DFT results

an N dangling bond (backed by three Ga) near the interface of Si3N4 on the polar faces of GaN, 0.8 Å into the GaN from interface 2, the N face, (000-1), of GaN against Si3N4, total charge 0, reaction: N-H + H′2 → N-H′ + HH′ by r2SCAN (remark: one path at one site in one model; an end point may not be fully relaxed; not checked against measurements) => product-state energy referenced to the isolated neutral passivated defect and gaseous H2 0.37 eV
an N dangling bond (backed by three Ga) near the interface of Si3N4 on the polar faces of Al0.25Ga0.75N, 0.9 Å into the Al0.25Ga0.75N from interface 2, the N face, (000-1), of Al0.25Ga0.75N against Si3N4, total charge 0, reaction: N-H + H′2 → N-H′ + HH′ by HISS (remark: one path at one site in one model; an end point may not be fully relaxed; the path dips below its end; not checked against measurements) => product-state energy referenced to the isolated neutral passivated defect and gaseous H2 0.81 eV